DFT results

With PBEsol on HSE06 geometries, we obtain for the (N_O–V_O) defect complex in monoclinic ZrO2 (charge 0, spin 1/2, on the O site with 4 Zr at a mean 2.21 Å and the O site with 3 Zr at a mean 2.09 Å, about C1 symmetry, nucleus: Zr with 6 O at 2.04 to 2.27 Å, with the most spin) (remark: hardly checked against measurements for such a metal; the orbital term is left out, and may be large; the isotropic part lacks core polarization) a Zr-91 spin-dipolar hyperfine constant A_dip (A∥ = A_iso + 2A_dip) of -14.0 MHz.

Calculations on a vacancy of O next to a vacancy of O in HfZrO4 (Pc) (polar orthorhombic phase, Hf and Zr in alternate (001) planes, charge +1, spin 1/2, on the O site with 1 Hf and 2 Zr at a mean 2.11 Å and the O site with 2 Hf and 2 Zr at a mean 2.19 Å, about C1 symmetry, nucleus: Zr with 5 O at 2.03 to 2.29 Å, 3.93 Å from the atom with the most spin) with PBEsol on HSE06 geometries (remark: the isotropic part lacks core polarization) yield a Zr-91 spin-dipolar hyperfine constant A_dip (A∥ = A_iso + 2A_dip) of -9.72 MHz.